Computed values

The (11-20) surface of Co2Ag3Cu (space group P3m1) (6.7 Å film) was studied in PBEsol, where its surface energy equals 1.28 J/m2.
the (100) Ti6MoCu surface (space group I4/mmm) (6.4 Å film) was studied in r²SCAN, where its surface energy equals 1.97 J/m2.
the (110) Pt2Ni3Al5 surface (space group P4/mmm) (6.3 Å film) was studied in r²SCAN, where its surface energy equals 1.46 J/m2.
Within PBEsol, the (010) indium bismuthide surface (space group Pmmn) (8.5 Å film) is found to have a surface energy of 0.50 J/m2.
Within LDA, the (110) surface of NaTl2AlF6 (space group Fm-3m) (8.8 Å film) (remark: doubtful: it includes the strain energy of another functional's geometry) is found to have a surface energy of 0.49 J/m2.
Within r2SCAN+SOC, the (100) SrRhGe3 surface (space group I4mm) (6.6 Å film) (remark: doubtful: it includes the strain energy of another functional's geometry) is found to have a surface energy of 0.90 J/m2.
the (110) Y5Te surface (space group P4/mmm) (5.4 Å film) was studied in PBEsol, where its surface energy equals 0.89 J/m2.
the (101) CuSn4 surface (space group P4/nbm) (8.6 Å film) was studied in r2SCAN+SOC, where its surface energy equals 0.37 J/m2.
The (110) surface of CaPdBi (space group F-43m) (11.8 Å film) was studied in WC (remark: doubtful: it includes the strain energy of another functional's geometry), where its surface energy equals 0.76 J/m2.
the (11-20) AcTlSe2 surface (space group R-3m) (13.5 Å film) was studied in HSE06, where its surface energy equals 0.55 J/m2.
the (11-20) CsTlZn2Sb2 surface (space group P-3m1) (11.3 Å film) was studied in PET-OMat-S (machine-learned potential), where its surface energy equals 0.24 J/m2.
Within HSE06, the (001) Na2TiO3 surface (space group C2/c) (10.0 Å film) is found to have a surface energy of 0.95 J/m2.
Within PBEsol, the (11-20) CsRbAuCl surface (space group R3m) (7.2 Å film) is found to have a surface energy of 0.20 J/m2.
Within r²SCAN, the (001) surface of Y5Ir2 (space group C2/c) (3.5 Å film) is found to have a surface energy of 1.16 J/m2.
Within r²SCAN, the (11-20) Pd5AgSn3 surface (space group P63/mcm) (7.9 Å film) is found to have a surface energy of 1.16 J/m2.
Within PBEsol, the (10-11) Rh4Cu surface (space group R-3m) (4.6 Å film) is found to have a surface energy of 2.63 J/m2.
The (100) surface of Hf2CuIn (space group I4/mmm) (11.0 Å film) was studied in SOGGA (remark: doubtful: it includes the strain energy of another functional's geometry), where its surface energy equals 1.93 J/m2.
Within HSEsol, the (11-20) surface of W2MoCrN4 (space group P-6m2) (4.2 Å film) (remark: doubtful: it includes the strain energy of another functional's geometry) is found to have a surface energy of 2.63 J/m2.
Within r²SCAN, the (110) NiCuZnAl surface (space group F-43m) (4.1 Å film) is found to have a surface energy of 1.51 J/m2.
The (110) surface of half-Heusler MgPdSb (space group F-43m) (19.9 Å film) was studied in vdW-DF2 (remark: doubtful: it includes the strain energy of another functional's geometry), where its surface energy equals 0.65 J/m2.
Within HSE06, the (110) half-Heusler ZrIrAs surface (12.9 Å film) (remark: doubtful: it includes the strain energy of another functional's geometry) is found to have a surface energy of 1.87 J/m2.
Within BEEF-vdW, the (100) CaRhBi surface (space group Pnma) (14.6 Å film) (remark: doubtful: it includes the strain energy of another functional's geometry) is found to have a surface energy of 0.74 J/m2.
Within LDA, the (100) NaAgF2 surface (space group C2/m) (13.6 Å film) (remark: doubtful: it includes the strain energy of another functional's geometry) is found to have a surface energy of 0.31 J/m2.
Within HSE06, the (100) BaScSi surface (space group P4/nmm) (4.8 Å film) (remark: doubtful: it includes the strain energy of another functional's geometry) is found to have a surface energy of 0.73 J/m2.
Within PET-OMAD-S+D3(BJ) (machine-learned potential), the (100) GaAl2PSb2 surface (space group Imm2) (8.4 Å film) is found to have a surface energy of 0.88 J/m2.
Within r²SCAN, the (100) K2PdS2 surface (space group Immm) (9.0 Å film) is found to have a surface energy of 0.95 J/m2.
the (10-10) Pt2PdSn6 surface (space group P-3m1) (3.9 Å film) was studied in r²SCAN (remark: doubtful: it includes the strain energy of another functional's geometry), where its surface energy equals 0.83 J/m2.
the (010) La2RhSn4 surface (space group Amm2) (6.9 Å film) was studied in PBEsol (remark: doubtful: the cell's symmetry or starting geometry may have kept it from a lower structure), where its surface energy equals 1.17 J/m2.
Within rMS-RPBEl, the (110) VWGeSi3 surface (space group P4mm) (11.3 Å film) (remark: doubtful: it includes the strain energy of another functional's geometry) is found to have a surface energy of 2.24 J/m2.
Within HSE06, the (100) SrMgPt2Zn surface (space group I-4m2) (4.2 Å film) (remark: doubtful: it includes the strain energy of another functional's geometry) is found to have a surface energy of 0.98 J/m2.
Within PBEsol, the (100) AgIBr2 surface (space group C2/m) (14.7 Å film) is found to have a surface energy of 0.09 J/m2.
Within r2SCAN+rVV10, the (100) FrNa2SbS4 surface (space group I-42m) (7.3 Å film) is found to have a surface energy of 0.32 J/m2.